Q: What does r2SCAN+rVV10 give for CsCu₄As₂ (P6₃/mmc)?
A: The ρ is 6.68 g/cm³, the decomposition energy (negative if stable) is 9 meV atom⁻¹, the crystal binding energy relative to isolated atoms is 3.56 eV per atom and the total density of states (TDOS) at EF is 0.28 per eV per atom.